formula; space group; method; me* [mₑ]
MgSnPAs; Cc; DFT-PBEsol; 0.09
HgCd2S2Se; I-4m2; EV93; 0.11
KPS; P2_1/m; optPBE-vdW; 0.40
cesium tantalum niobium oxide Cs3Ta2NbO9; Cmmm; DFT-PBEsol; 0.40
SrSbAsO6; P312; hybrid DFT (HSE06); 0.42
ordered Mg0.2Zn0.8Se0.4Te0.6; R3m; DFT (r2SCAN); 0.17
TlNaS; P4/nmm; DFT (r2SCAN); 0.29
ordered Hf0.75Zr0.25Cl2; R3m; r2SCAN+rVV10; 0.66
barium yttrium aluminum oxide Ba2YAlO5; Imma; DFT-PBEsol; 0.55
Tl3Cd2Cl7; I4/mmm; vdW-DF2; 0.53
ordered Hg0.5Zn0.5S0.25Te0.75; Pm; mBJ; 0.10
ordered Mg0.375Cd0.125Zn0.5Se; P3m1; DFT (r2SCAN); 0.15
calcium bismuth niobium oxide Ca2BiNbO6; C2/m; DFT (LDA); 0.45
Ca4Sn2SeS7; Pm; DFT (r2SCAN); 0.34
B3N2P; I-4m2; MGGAC; 0.45
Mg6ZnS2Se5; R3m; hybrid DFT (HSE06); 0.21